Relaxed structures from a DFT study of interstitial C near the interface of SiO2 on 4H-SiC(1-100)

They can include metastable forms and reference structures, such as a clean host or a free molecule. Learned potentials proposed many of the starting structures, and made any amorphous part.

A periodic cell (C81H4O69Si112, charge -2), relaxed in r2SCAN:
266
Lattice="12.3112 0 0 0 10.0772 0 -0.1149 0.7693 25.09" pbc="T T T"
C 9.059 4.367 0.047
Si 10.771 5.064 0.235
Si 4.536 5.247 0.174
C 7.727 7.025 0.22
C 1.506 7.137 0.244
C 4.62 7.165 0.153
H 3.051 10.004 0.18
Si 1.481 5.239 0.318
C 10.737 6.963 0.371
C 6.095 4.559 1.013
Si 6.15 2.679 1.11
Si 3.052 2.756 1.129
Si 9.245 2.778 1.1
Si 3.068 7.733 1.126
Si 6.179 7.758 1.063
Si 0.003 2.611 1.159
C 0.038 4.477 1.177
C 3.056 4.65 1.184
Si 9.213 7.631 1.246
Si 12.27 7.7 1.174
C 9.21 9.537 1.21
C 3.066 9.602 1.203
C 6.185 9.641 1.166
C 12.261 9.578 1.198
C 9.476 4.552 1.54
Si 1.514 0.162 2.04
Si 4.618 0.192 2.016
C 1.562 2.049 2.035
C 4.588 2.088 1.995
C 7.682 2.103 2.028
Si 7.704 0.194 2.071
Si 10.745 0.151 2.086
C 10.785 2.024 2.058
Si 6.163 5.212 2.848
Si 3.063 5.229 2.944
Si 12.266 5.163 2.935
C 3.071 7.12 2.923
C 6.168 7.114 2.866
C 9.219 7.135 3.05
C 12.29 7.075 2.952
Si 9.219 5.253 3.072
Si 1.531 2.695 3.808
Si 4.6 2.706 3.784
Si 7.691 2.723 3.789
Si 10.753 2.705 3.798
C 1.528 4.584 3.848
C 4.615 4.596 3.798
Si 1.519 7.725 3.815
Si 4.622 7.741 3.779
Si 7.677 7.756 3.834
C 1.518 9.615 3.83
C 4.613 9.632 3.809
C 7.638 4.603 3.87
C 10.777 4.584 3.924
Si 10.767 7.736 3.861
C 7.678 9.642 3.853
C 10.764 9.618 3.871
Si -0.012 0.187 4.717
Si 3.065 0.176 4.69
Si 6.142 0.199 4.7
Si 9.223 0.189 4.723
C -0.009 2.077 4.717
C 3.069 2.073 4.701
C 6.139 2.086 4.687
C 9.22 2.082 4.716
Si 1.52 5.215 5.613
Si 4.609 5.22 5.575
Si 7.656 5.228 5.614
Si 10.775 5.218 5.644
C 1.525 7.112 5.618
C 4.611 7.12 5.582
C 7.672 7.125 5.622
C 10.768 7.113 5.647
Si 6.141 2.707 6.449
Si -0.017 2.706 6.479
Si 3.061 2.703 6.464
Si 9.223 2.712 6.479
C -0.009 4.592 6.544
C 3.071 4.593 6.503
C 6.122 4.593 6.5
C 9.215 4.601 6.514
Si -0.014 7.742 6.511
Si 3.071 7.737 6.478
Si 6.142 7.749 6.48
Si 9.221 7.746 6.497
C -0.013 9.63 6.509
C 3.062 9.627 6.486
C 6.142 9.637 6.488
C 9.226 9.635 6.511
C 4.604 2.078 7.336
C 1.516 2.078 7.368
C 7.678 2.084 7.361
C 10.764 2.091 7.404
Si 1.522 10.262 7.372
Si 4.602 10.262 7.351
Si 7.684 10.268 7.367
Si 10.764 10.269 7.39
Si 6.127 5.227 8.248
Si -0.028 5.226 8.3
Si 3.068 5.222 8.283
Si 9.217 5.231 8.275
C -0.022 7.12 8.31
C 3.073 7.118 8.281
C 6.151 7.12 8.263
C 9.221 7.125 8.288
Si 1.503 2.7 9.128
Si 4.606 2.708 9.081
Si 7.674 2.712 9.121
C 7.663 4.6 9.121
Si 4.63 7.735 9.148
C 4.607 9.619 9.131
Si 10.762 2.718 9.184
C 1.509 4.589 9.174
C 4.616 4.596 9.191
C 10.739 4.609 9.232
Si 1.527 7.746 9.161
Si 7.684 7.753 9.157
Si 10.742 7.752 9.189
C 1.516 9.632 9.165
C 7.69 9.638 9.153
C 10.766 9.642 9.182
C 3.067 2.051 9.927
C 6.121 2.075 9.972
C 9.206 2.085 10.033
Si 3.073 10.231 10.009
Si 6.139 10.268 9.997
Si 9.226 10.279 10.046
C -0.002 2.101 10.116
Si -0.013 10.274 10.079
Si 1.498 5.239 10.928
Si 7.655 5.24 10.858
C 1.53 7.13 10.95
C 4.671 7.118 10.945
Si 4.655 5.224 10.992
Si 10.727 5.262 11.029
C 7.688 7.139 10.952
C 10.721 7.155 11.009
Si 3.048 2.706 11.617
Si 6.078 2.683 11.719
Si 9.217 2.694 11.799
C 3.044 4.593 11.766
C 9.129 4.571 11.796
Si 3.119 7.702 11.787
Si -0.021 7.767 11.819
Si 6.181 7.807 11.838
C 3.085 9.574 11.802
C 6.146 9.681 11.773
C 9.228 9.7 11.844
Si -0.005 2.76 11.926
C 6.214 4.556 11.878
C -0.034 4.654 11.94
Si 9.184 7.822 11.882
C -0.013 9.631 11.882
C 4.526 2.096 12.606
C 7.613 2.124 12.643
C 1.621 2.056 12.652
C 10.745 2.094 12.721
Si 1.573 10.231 12.675
Si 4.599 10.282 12.659
Si 7.658 10.336 12.676
Si 10.77 10.299 12.784
O 8.703 4.947 13.173
O 3.29 6.933 13.248
O 12.248 7.109 13.328
Si 7.157 4.452 13.538
Si 2.996 5.341 13.464
O 6.386 7.501 13.473
O 8.981 7.571 13.521
Si 0.09 5.508 13.621
H 10.678 2.481 13.747
O 7.317 2.838 13.902
O 2.129 2.519 13.961
Si 3.772 2.78 14.134
H 4.63 9.828 14.067
O 1.57 5.254 14.213
O 1.706 9.723 14.206
O 7.618 9.73 14.196
O 4.007 4.409 14.345
Si 7.66 8.1 14.34
O 10.827 9.838 14.36
O 11.387 5.077 14.802
O 6.644 5.123 14.886
O 4.203 2.098 15.511
O 2.79 7.776 15.734
Si 1.751 9.025 15.652
O 7.645 7.824 15.934
Si 11.184 9.431 15.889
O 0.233 8.54 15.971
Si 11.309 4.701 16.373
Si 6.092 5.193 16.4
O 10.974 3.121 16.494
O 5.061 6.448 16.462
O 9.952 8.691 16.589
O 2.268 10.153 16.706
O 11.501 0.642 16.79
Si 3.967 7.559 16.842
Si 4.171 2.87 16.935
O 5.455 3.824 16.987
O 10.092 5.505 17.046
O 2.919 3.881 17.096
O 4.593 9.062 17.123
O 0.418 4.95 17.153
Si 8.502 8.384 17.235
O 7.392 5.311 17.303
Si 11.663 2.049 17.496
O 0.904 2.442 17.719
Si 3.54 10.189 17.721
Si 1.501 3.945 17.857
O 7.777 9.687 17.922
O 4.137 1.605 17.954
Si 8.792 5.578 18.014
O 3.199 7.129 18.205
O 8.68 7.186 18.341
O 11.004 2.123 18.955
O 8.932 4.4 19.128
O 3.053 9.631 19.16
O 1.778 4.334 19.392
Si 3.24 8.056 19.544
Si 7.987 10.261 19.468
O 9.542 9.812 19.64
O 7.867 1.846 19.711
O 4.73 7.885 20.109
Si 8.522 3.299 20.292
O 2 7.611 20.437
O 11.631 8.157 20.373
O 6.921 9.427 20.403
Si 11.222 2.16 20.569
Si 10.597 9.363 20.79
Si 1.173 4.33 20.902
O 0.16 3.072 21.018
O 6.921 6.766 20.953
Si 6.061 8.14 20.989
O 9.846 2.822 21.099
O 0.351 5.726 21.063
Si 0.548 7.337 21.095
O 11.457 10.718 21.086
O 7.664 4.233 21.328
O 2.418 4.112 21.941
O 9.587 8.914 21.945
Si 7.623 5.733 22.019
O 9.09 6.4 22.331
O 5.501 8.327 22.483
O 0.606 7.892 22.586
Si 9.322 7.831 23.108
O 2.955 8.897 23.096
O 6.803 5.728 23.41
Si 2.744 4.475 23.5
Si 4.495 8.887 23.611
O 4.077 5.396 23.749
Si 1.428 8.751 23.666
O 0.825 10.275 23.696
O 4.98 10.454 23.736
O 7.659 0.801 23.855
O 1.472 5.394 23.893
O 7.98 8.273 23.94
O 10.54 10.791 23.881
H 11.275 5.74 23.953
O 10.605 8.118 24.048
Si 9.106 1.022 24.618
Si 12.004 0.976 24.575
Si 6.2 1.076 24.554
O 2.873 3.226 24.566
O 5.986 2.689 24.723
O -0.061 2.591 24.765
O 9.177 2.589 24.842
Si 7.378 5.923 24.97

A periodic cell (C81H4O69Si112, charge -1, net moment 1 μB), relaxed in r2SCAN:
266
Lattice="12.3112 0 0 0 10.0772 0 -0.1149 0.7693 25.09" pbc="T T T"
C 8.58 4.167 0.231
Si 4.452 5.273 0.184
C 1.509 7.148 0.24
C 7.712 7.053 0.194
C 4.606 7.184 0.15
H 3.045 10.015 0.185
Si 1.482 5.257 0.346
Si 10.848 5.096 0.43
C 10.752 6.971 0.364
C 5.981 4.589 1.017
Si 6.144 2.698 1.104
Si 9.2 2.672 1.126
Si 3.042 2.759 1.134
Si 3.066 7.751 1.132
Si 6.159 7.778 1.063
Si -0.006 2.589 1.183
C 0.066 4.491 1.238
C 3.018 4.652 1.204
Si 9.206 7.643 1.225
Si 12.29 7.721 1.18
C 9.208 9.539 1.21
C 3.062 9.615 1.208
C 12.266 9.584 1.208
C 6.178 9.65 1.164
C 9.448 4.485 1.393
Si 4.614 0.202 2.022
C 1.556 2.053 2.048
C 4.583 2.095 1.994
C 7.661 2.059 2.05
Si 10.748 0.134 2.105
Si 1.517 0.166 2.055
Si 7.692 0.167 2.085
C 10.781 1.998 2.09
Si 6.131 5.216 2.839
C 3.071 7.122 2.924
C 6.166 7.114 2.859
Si -0.001 5.171 2.987
Si 3.06 5.232 2.961
Si 9.241 5.203 3.012
C -0.01 7.074 2.953
C 9.228 7.092 3.008
Si 1.535 2.685 3.827
Si 4.6 2.7 3.788
Si 7.686 2.691 3.798
Si 10.763 2.675 3.82
C 4.612 4.591 3.803
C 7.652 4.582 3.805
Si 1.528 7.728 3.828
Si 4.622 7.742 3.784
Si 7.683 7.729 3.825
C 1.521 9.613 3.838
C 4.614 9.63 3.809
C 1.543 4.576 3.876
C 10.781 4.567 3.891
Si 10.767 7.715 3.858
C 7.684 9.613 3.855
C 10.762 9.594 3.877
Si -0.011 0.17 4.73
Si 3.07 0.171 4.702
Si 6.145 0.181 4.706
Si 9.223 0.168 4.732
C -0.005 2.063 4.729
C 3.073 2.067 4.707
C 6.139 2.072 4.688
C 9.22 2.065 4.721
Si 1.528 5.209 5.636
Si 4.61 5.214 5.58
Si 7.668 5.211 5.585
Si 10.772 5.204 5.633
C 1.528 7.105 5.621
C 4.614 7.113 5.579
C 7.68 7.105 5.606
C 10.769 7.096 5.637
Si -0.015 2.693 6.492
Si 3.065 2.693 6.474
Si 6.144 2.693 6.454
Si 9.225 2.694 6.487
C -0.013 4.581 6.536
C 3.078 4.584 6.511
C 6.135 4.581 6.478
C 9.217 4.583 6.497
Si -0.013 7.73 6.514
Si 3.075 7.73 6.486
Si 6.148 7.735 6.478
Si 9.223 7.73 6.497
C -0.012 9.617 6.513
C 3.065 9.619 6.488
C 6.146 9.623 6.487
C 9.227 9.619 6.512
C 4.609 2.068 7.337
C 1.519 2.068 7.372
C 7.68 2.07 7.362
C 10.765 2.078 7.406
Si 1.525 10.252 7.38
Si 4.607 10.25 7.357
Si 7.686 10.254 7.373
Si 10.765 10.256 7.398
Si 6.136 5.215 8.24
Si -0.029 5.216 8.302
Si 3.073 5.213 8.291
Si 9.219 5.218 8.27
C -0.021 7.109 8.307
C 3.076 7.109 8.281
C 6.156 7.109 8.255
C 9.223 7.112 8.282
Si 1.505 2.69 9.135
Si 4.61 2.697 9.086
Si 7.677 2.7 9.126
C 7.668 4.588 9.113
Si 4.635 7.725 9.149
C 4.611 9.609 9.131
Si 10.764 2.706 9.19
C 1.51 4.58 9.17
C 4.624 4.586 9.183
C 10.739 4.598 9.227
Si 1.529 7.736 9.164
Si 7.688 7.741 9.158
Si 10.743 7.741 9.191
C 1.518 9.622 9.166
C 7.692 9.626 9.154
C 10.768 9.63 9.183
C 3.07 2.041 9.927
C 6.124 2.064 9.973
C 9.208 2.074 10.033
Si 3.076 10.221 10.013
Si 6.142 10.258 10.001
C -0.001 2.092 10.116
Si -0.012 10.264 10.083
Si 9.228 10.268 10.05
Si 1.499 5.23 10.929
Si 7.658 5.23 10.856
C 1.532 7.121 10.947
C 4.675 7.109 10.941
C 7.691 7.129 10.948
Si 4.66 5.215 10.991
Si 10.728 5.253 11.029
C 10.723 7.146 11.007
Si 3.051 2.697 11.62
Si 6.08 2.673 11.723
Si 9.22 2.684 11.802
C 3.048 4.584 11.761
C 9.131 4.561 11.792
Si 3.122 7.694 11.787
Si -0.019 7.759 11.819
Si 6.183 7.797 11.837
C 3.087 9.565 11.802
C 6.148 9.672 11.773
C 9.23 9.69 11.844
Si -0.003 2.752 11.929
C 6.217 4.546 11.874
C -0.033 4.646 11.938
Si 9.186 7.813 11.883
C -0.012 9.622 11.882
C 4.528 2.087 12.608
C 7.615 2.115 12.644
C 1.623 2.049 12.651
C 10.747 2.086 12.721
Si 1.574 10.223 12.675
Si 4.601 10.273 12.662
Si 7.659 10.327 12.678
Si 10.771 10.291 12.787
O 8.704 4.94 13.168
O 3.292 6.924 13.246
O -0.062 7.102 13.326
Si 7.16 4.445 13.539
Si 2.998 5.333 13.463
O 6.388 7.49 13.47
O 8.981 7.561 13.52
Si 0.089 5.501 13.621
H 10.679 2.472 13.748
O 7.319 2.831 13.901
O 2.13 2.511 13.959
Si 3.773 2.772 14.138
H 4.632 9.817 14.069
O 1.569 5.244 14.209
O 1.703 9.717 14.205
O 7.618 9.72 14.196
O 4.009 4.401 14.343
Si 7.659 8.091 14.339
O 10.827 9.835 14.362
O 11.38 5.075 14.798
O 6.647 5.116 14.886
O 4.2 2.093 15.516
O 2.784 7.774 15.735
Si 1.746 9.025 15.654
O 7.64 7.819 15.933
Si 11.18 9.432 15.893
O 0.228 8.543 15.976
Si 11.298 4.703 16.37
Si 6.086 5.191 16.397
O 5.057 6.448 16.449
O 10.961 3.123 16.492
O 9.944 8.694 16.59
O 2.264 10.157 16.703
O 11.489 0.644 16.798
Si 3.965 7.558 16.836
Si 4.165 2.869 16.939
O 5.446 3.827 16.989
O 10.082 5.507 17.047
O 2.908 3.874 17.104
O 0.408 4.952 17.146
O 4.588 9.06 17.124
Si 8.494 8.389 17.229
O 7.381 5.315 17.306
Si 11.645 2.053 17.498
O 0.883 2.447 17.739
Si 3.535 10.189 17.718
Si 1.487 3.948 17.855
O 7.769 9.696 17.913
O 4.134 1.603 17.96
Si 8.781 5.589 18.011
O 3.206 7.121 18.204
O 8.671 7.196 18.342
O 10.969 2.132 18.953
O 8.916 4.426 19.145
O 3.044 9.628 19.156
O 1.753 4.353 19.392
Si 3.238 8.056 19.534
Si 7.971 10.283 19.451
O 9.524 9.831 19.644
O 7.846 1.865 19.697
O 4.722 7.892 20.12
Si 8.493 3.313 20.286
O 2.003 7.602 20.434
O 11.639 8.187 20.358
O 6.907 9.457 20.398
Si 11.187 2.176 20.563
Si 10.593 9.38 20.773
Si 1.133 4.348 20.89
O 6.942 6.805 20.932
O 0.117 3.096 21.017
Si 6.058 8.168 20.976
O 11.43 0.662 21.097
O 9.81 2.833 21.106
O 0.314 5.747 21.066
Si 0.547 7.355 21.079
O 7.624 4.241 21.331
O 9.598 8.882 21.928
O 2.361 4.134 21.952
Si 7.569 5.741 22.002
O 9.037 6.362 22.417
O 5.518 8.343 22.485
O 0.611 7.901 22.579
Si 9.315 7.827 23.094
O 2.962 8.911 23.085
O 6.683 5.786 23.36
Si 2.67 4.487 23.507
Si 4.5 8.904 23.6
Si 1.438 8.76 23.652
O 0.843 10.285 23.706
O 4.995 10.468 23.734
O 3.978 5.446 23.756
O 7.68 0.871 23.875
O 1.375 5.372 23.935
O 8.007 8.338 23.943
O 10.558 10.712 23.888
O 10.636 7.979 24.017
H 10.747 5.383 24.126
Si 9.14 1.026 24.616
Si 12.013 0.971 24.58
Si 6.204 1.1 24.556
O 2.847 3.241 24.572
O 5.978 2.711 24.721
O -0.069 2.59 24.781
O 9.358 2.59 24.835
Si 7.166 6.001 24.924

A periodic cell (C81H4O69Si112), relaxed in r2SCAN:
266
Lattice="12.3112 0 0 0 10.0772 0 -0.1149 0.7693 25.09" pbc="T T T"
C 8.645 5.568 0.108
C 4.662 7.164 0.148
Si 4.423 5.271 0.159
C 1.552 7.198 0.246
H 3.089 10.032 0.179
Si 1.474 5.306 0.343
C 7.931 7.018 0.285
Si 10.792 5.216 0.354
C 10.828 7.098 0.388
C 5.972 4.501 0.952
Si 6.079 2.629 1.144
Si 3.036 2.78 1.142
Si 6.236 7.695 1.091
Si 3.108 7.769 1.133
Si 0.017 2.704 1.176
Si 9.211 2.787 1.244
C 0.028 4.579 1.216
C 3.017 4.675 1.208
C 9.284 4.655 1.234
Si 0.038 7.807 1.182
C 3.089 9.633 1.203
C 6.236 9.608 1.156
C 9.254 9.717 1.197
C 12.29 9.685 1.209
Si 9.331 7.832 1.252
Si 4.641 0.174 2.028
C 4.561 2.071 2.022
Si 1.546 0.218 2.057
Si 7.711 0.208 2.095
Si 10.778 0.244 2.113
C 1.552 2.106 2.057
C 7.648 2.116 2.064
C 10.77 2.14 2.085
Si 6.159 5.215 2.845
C 0.014 7.136 2.949
C 3.095 7.148 2.925
C 6.183 7.105 2.88
Si 0.008 5.231 2.97
Si 3.071 5.26 2.962
Si 9.252 5.268 2.974
C 9.258 7.158 2.99
Si 1.547 2.728 3.836
Si 4.603 2.71 3.808
Si 7.683 2.727 3.833
C 4.63 4.601 3.786
C 7.682 4.615 3.799
Si 1.552 7.766 3.833
Si 4.639 7.751 3.8
Si 7.703 7.755 3.83
C 4.639 9.639 3.814
C 1.544 9.653 3.834
Si 10.778 2.74 3.855
C 1.547 4.617 3.868
C 10.778 4.623 3.868
Si 10.799 7.77 3.862
C 7.705 9.645 3.853
C 10.781 9.659 3.866
Si 0.012 0.21 4.737
Si 3.089 0.195 4.709
Si 6.162 0.2 4.717
Si 9.241 0.206 4.743
C 0.006 2.105 4.728
C 3.08 2.092 4.714
C 6.147 2.094 4.7
C 9.231 2.103 4.724
Si 1.54 5.243 5.635
Si 4.627 5.234 5.582
Si 7.685 5.244 5.592
Si 10.778 5.249 5.629
C 1.546 7.138 5.619
C 4.63 7.13 5.584
C 7.7 7.135 5.603
C 10.787 7.141 5.631
Si -0.002 2.726 6.502
Si 3.077 2.718 6.484
Si 6.156 2.717 6.47
Si 9.237 2.725 6.502
C -0.006 4.615 6.525
C 3.091 4.608 6.502
C 6.152 4.604 6.473
C 9.232 4.615 6.494
Si 0.007 7.762 6.52
Si 3.091 7.754 6.494
Si 6.165 7.758 6.484
Si 9.241 7.762 6.503
C 0.005 9.649 6.51
C 3.083 9.643 6.489
C 6.164 9.645 6.489
C 9.244 9.65 6.511
C 4.621 2.09 7.341
C 1.531 2.094 7.371
C 7.694 2.095 7.366
C 10.778 2.106 7.406
Si 1.542 10.277 7.386
Si 4.623 10.273 7.365
Si 7.702 10.279 7.382
Si 10.782 10.284 7.404
Si 6.151 5.237 8.245
Si -0.017 5.241 8.303
Si 3.088 5.235 8.291
Si 9.233 5.243 8.276
C -0.005 7.134 8.304
C 3.091 7.129 8.281
C 6.172 7.129 8.253
C 9.239 7.136 8.278
Si 1.518 2.71 9.141
Si 4.623 2.717 9.095
Si 7.69 2.721 9.137
C 7.682 4.608 9.114
C 4.627 9.628 9.131
Si 10.777 2.728 9.198
C 1.524 4.6 9.162
C 4.638 4.605 9.18
C 10.752 4.619 9.224
Si 4.65 7.744 9.152
Si 1.544 7.756 9.169
Si 7.703 7.761 9.16
Si 10.759 7.762 9.193
C 1.533 9.642 9.164
C 7.707 9.647 9.154
C 10.782 9.652 9.181
C 3.084 2.059 9.928
C 6.137 2.082 9.977
C 9.222 2.094 10.037
Si 3.091 10.239 10.018
Si 6.156 10.276 10.008
C 0.012 2.108 10.114
Si 0.003 10.281 10.087
Si 9.242 10.288 10.055
Si 1.515 5.245 10.928
Si 7.67 5.246 10.863
C 1.546 7.136 10.948
C 4.69 7.123 10.936
C 7.705 7.144 10.942
Si 4.674 5.23 10.994
Si 10.741 5.269 11.033
C 10.737 7.161 11
Si 3.065 2.711 11.627
Si 6.091 2.685 11.734
Si 9.232 2.698 11.813
C 3.063 4.598 11.759
C 9.142 4.575 11.8
Si 3.138 7.708 11.787
Si -0.008 7.768 11.825
Si 6.197 7.81 11.835
C 3.102 9.579 11.799
C 6.162 9.684 11.776
C 9.243 9.704 11.841
Si 0.009 2.763 11.929
C 6.229 4.559 11.876
C -0.016 4.655 11.926
Si 9.202 7.827 11.877
C 0.002 9.633 11.879
C 1.633 2.06 12.649
C 4.538 2.099 12.617
C 7.627 2.123 12.652
C 10.761 2.095 12.723
Si 1.587 10.234 12.675
Si 4.614 10.284 12.668
Si 7.673 10.334 12.688
Si 10.784 10.299 12.786
O 8.71 4.95 13.174
O 3.317 6.935 13.24
O 12.244 7.096 13.324
Si 7.165 4.456 13.549
Si 3.016 5.346 13.465
O 6.405 7.485 13.459
O 9.002 7.561 13.505
Si 0.105 5.495 13.613
H 10.699 2.48 13.751
O 7.326 2.841 13.906
O 2.131 2.526 13.956
H 4.645 9.821 14.071
Si 3.773 2.779 14.151
O 1.587 5.264 14.203
O 1.72 9.719 14.199
O 7.633 9.71 14.198
O 4.016 4.407 14.35
Si 7.678 8.078 14.33
O 10.835 9.817 14.349
O 11.408 4.997 14.768
O 6.638 5.117 14.893
O 4.173 2.088 15.53
Si 1.76 9.008 15.64
O 2.81 7.767 15.713
O 7.666 7.769 15.914
O 0.246 8.504 15.944
Si 11.2 9.396 15.874
Si 11.309 4.654 16.347
Si 6.077 5.167 16.409
O 10.954 3.084 16.533
O 5.052 6.424 16.49
O 9.97 8.654 16.576
O 2.264 10.136 16.699
O 11.524 0.607 16.769
Si 3.95 7.534 16.851
Si 4.154 2.846 16.963
O 5.442 3.797 16.992
O 10.079 5.489 16.955
O 0.407 4.921 17.136
O 2.911 3.863 17.159
Si 8.525 8.324 17.211
O 4.575 9.029 17.174
O 7.376 5.274 17.315
Si 11.658 1.997 17.509
Si 3.513 10.163 17.739
O 0.886 2.419 17.753
Si 1.472 3.926 17.874
O 7.781 9.618 17.888
O 4.123 1.574 17.977
Si 8.808 5.532 17.956
O 3.134 7.097 18.188
O 8.708 7.132 18.324
O 10.994 1.987 18.973
O 8.999 4.322 19.039
O 2.979 9.601 19.165
O 1.681 4.333 19.422
Si 7.937 10.197 19.423
Si 3.148 8.021 19.525
O 7.834 1.784 19.605
O 9.461 9.73 19.714
O 4.624 7.841 20.131
Si 8.513 3.215 20.157
O 6.828 9.397 20.35
O 1.914 7.559 20.424
O 11.543 8.093 20.456
Si 11.165 2.064 20.585
Si 1.072 4.288 20.919
O 6.849 6.729 20.866
Si 5.989 8.11 20.93
Si 10.487 9.276 20.88
O 9.774 2.749 21.066
O 0.081 3.011 21.05
O 7.601 4.161 21.141
Si 0.489 7.3 21.132
O 0.27 5.688 21.159
O 11.346 10.641 21.18
Si 7.557 5.634 21.825
O 2.315 4.079 21.975
O 9.482 8.765 22.019
O 8.959 6.286 22.332
O 5.5 8.258 22.466
O 0.62 7.892 22.62
O 2.976 8.948 23.109
O 6.63 5.411 23.187
Si 9.225 7.678 23.213
Si 2.644 4.483 23.503
Si 4.525 8.877 23.584
O 3.954 5.456 23.735
Si 1.443 8.799 23.651
O 0.815 10.321 23.701
O 5.053 10.429 23.706
O 7.717 0.935 23.858
O 10.545 0.938 23.913
O 1.372 5.391 23.948
O 7.858 8.255 23.994
H 10.798 5.458 24.073
O 10.572 8.142 24.058
Si 6.233 1.063 24.547
Si 12.041 1.079 24.579
Si 9.122 1.272 24.616
O 2.854 3.255 24.587
O 5.97 2.674 24.749
Si 7.033 5.612 24.713
O -0.043 2.7 24.786
O 9.084 2.909 24.826
